Computed values

HSE06 on r2SCAN geometries gives an O atom (bonded to 2 In and 1 Ga; 2.70 Å from the defect) at an O vacancy holding two H (charge 0; as two H on metals; the missing O was bonded to 2 Ga and 2 Zn; nearest metals Ga at 1.8 Å, Zn at 2.1 Å, Ga at 2.7 Å, Zn at 2.7 Å and Zn at 3.6 Å) in low-density a-InGaZnO4 model with ρ = 5.24 g·cm⁻³ (remark: such values missed their lab check; a learned potential made the glass; includes a lasting rearrangement of the glass) a ¹⁷O quadrupolar coupling constant C_Q of 4.72 MHz.